DFT results

| formula | space group | method | result |
|---|---|---|---|
| Ba3ZnOs2O9 | P63/mmc | r2SCAN | effective mass of conduction electrons within the a–b plane 6.3 m0 |
| ZnGeSe2 | P3m1 | r2SCAN+rVV10 | effective mass of conduction electrons within the a–b plane 0.19 m0; me* along c 4.2 m0 |
| SrCaBiI | R-3m | r2SCAN+rVV10 | effective mass of conduction electrons within the a–b plane 0.99 m0; me* along c 1.2 m0 |
| tetragonal LaAcBiN | P4/nmm | r2SCAN+rVV10 | effective mass of conduction electrons within the a–b plane 0.19 m0; me* along c 6.2 m0 |
| monoclinic ordered K0.5Na0.5TlO | Cm | r2SCAN | effective electron mass at 17° to the a direction 0.33 m0; electron effective mass me* at 17° from the (001) normal 0.50 m0; electron m* (∥ b) 0.52 m0 |
| tetragonal EuClF (europium fluorochloride) | P4/nmm | r2SCAN | effective mass of conduction electrons within the a–b plane 0.48 m0; me* along c 0.62 m0 |
| orthorhombic TiO(SeO4) | Pnma | r2SCAN | electron m* (∥ b) 0.40 m0; me* along c 12 m0 |
| monoclinic C7H3KN2O6 | C2/c | r2SCAN+rVV10 | electron effective mass me* at 3° from the (001) normal 1.9 m0; effective electron mass at 3° to the a direction 5.8 m0 |